First-principles data

We ran TASK on ordered In0.5Al0.5O (Fd-3m) and found that its calculated TASK lowest direct band gap minus fundamental band gap is 0.27 eV.